Calculated properties

GGA-PBEsol run on cubic ZnSe, hydrogen incorporated on the selenium sublattice, relaxed off-site H configuration, +1 charge state finished: interatomic distance from H to each of its 2 nearest Zn among the neighbours of H and of its original site = 1.77 Å, H–Zn stretching force constant for the 2 nearest Zn atoms among the neighbors of H and of its initial site = 2.0 eV/Å², interatomic distance between H and the 3rd through 4th nearest of the zinc atoms neighboring it or its unrelaxed position = 3.56 Å, H–Zn stretching force constant for the 3rd to 4th nearest Zn among the neighbors of H and of its initial site = -0.1 eV/Å²